DFT results

Sr₃Bi₂O₄Te₂ (R-3m) was studied in rVV10, where its effective mass of electrons equals 0.48 m_0. Within DFT-r2SCAN, Zr₃GeO₈ (I-42m) is found to have an effective mass of electrons of 1.32 m_0. Rb₂CdSnTe₄ (I-42m) was studied in PET-OMAD-S (machine-learned potential), where its bulk modulus B0 equals 15 GPa. RbLiGeF₆ (P312) (+3% (11-20) biaxial strain) was studied in DFT-r2SCAN, where its volume equals 15.8 Å³/atom. Mg₂TiNbIr₂Zn₂ (P-4m2) was studied in DFT-r2SCAN, where its formation enthalpy equals -0.44 eV per atom. Within PET-OMAD-S (machine-learned potential), Cs2Rb2Mg4Sb3As (I4mm) (on the lattice of Cs2K2Mg4Sb3As) is found to have a bulk modulus B0 of 23 GPa. Ti4Nb5 (P-3m1) was studied in PET-MAD-S 1.6 (machine-learned potential), where its lowest zone-center optical phonon frequency (negative if imaginary) equals 47.70 cm⁻¹. Within PET-OMat-S (machine-learned potential), Mn2HgC (R-3m) is found to have a shear modulus (VRH average) of 52.48 GPa, a Young's modulus E in the Hill approximation of 134.5 GPa, a second-order elastic constant C11 of 192.9 GPa, a second-order elastic constant C12 of 63.74 GPa, a second-order elastic constant C13 of 61.65 GPa and a second-order elastic constant C33 of 164.4 GPa. Fe₅PdNi₆ (Cmmm) (-1.5% uniaxial deformation along [100]) was studied in DFT-r2SCAN, where its average DOS within approximately ±0.4 eV of the Fermi level equals 0.652 states/eV per atom, its spin polarization near the Fermi level equals -57.05 % and its largest local magnetic moment (spin contribution) equals 3.013 μB. Cs₂MgCoAg₂S₄ (C222) was studied in SevenNet-0+D3(BJ) (machine-learned potential), where its bulk modulus B0 equals 23 GPa. Within DSH+SOC, scheelite lutetium niobate (I4₁/a) is found to have a theoretical minimum vertical band gap of 6.776 eV. Within DFT-HSE06, barium metasilicate (P2₁2₁2₁) (-2.4% (001) biaxial strain) is found to have a theoretical bandgap energy of 6.48 eV.